Crystal & Space group & Method & Mixing enthalpy with respect to F-43m GaAs and F-43m GaN [meV/atom] \\
\hline
Ga4AsN3 & P-43m & MS-B86bl & 293.8 \\